Simulation summary

compound; case; method; remark; core-level Zn 2p binding-energy shift (relative to its element's mean in the defect-free film) [eV]
a-InGaZnO4; "Zn atom (with a share of the trapped electrons; neighbours O at 2.00, 2.11 and 2.12 Å; nearest metal Zn at 2.53 Å; 1.54 Å from the defect) at an O vacancy holding one H (charge -1; as H on metal; the missing O was bonded to 3 In and 1 Zn; nearest metals Zn at 1.5 Å, Zn at 1.7 Å, Zn at 1.8 Å, Zn at 2.4 Å and Zn at 3.2 Å)"; HSE06 ΔSCF on r2SCAN geometries; "not checked against measurements; a learned potential made the glass; metals trap two of the electrons, and in HSE06 such forms are almost never as stable as charge +1; includes a lasting rearrangement of the glass; without the cell's charged background, about 0.2 eV higher per unit of positive charge"; 0.26